Crystal  Space group  System  Method  Result
cubic CsNa$_2$As (cesium sodium arsenide)  Fm$\bar{3}$m, No. 225  -  AM05  lowest zone-center optical phonon frequency (negative if imaginary) 57.69 cm-1
hexagonal TaN (tantalum nitride)  P$\bar{6}$2m, No. 189  under 8 GPa pressure  DFT-r2SCAN  lowest zone-center optical phonon frequency (negative if imaginary) 152.6 cm-1
monoclinic Li$_3$BrICl  Cc, No. 9  -  DFT-r2SCAN  lowest zone-center optical phonon frequency (negative if imaginary) 37.65 cm-1; ε$_∞$ (isotropic average) 2.759; polarization-averaged long-wavelength refractive index 1.661
CsCdYF6  P312  on the lattice of RbCdYF6  PET-MAD-S 1.6 (machine-learned potential)  lowest zone-center optical phonon frequency (negative if imaginary) 33.08 cm-1